Calculated properties

SrCaO4 in No. 5, (111)-oriented surface
functional: r2SCAN
γ_surf: 0.7 J m-2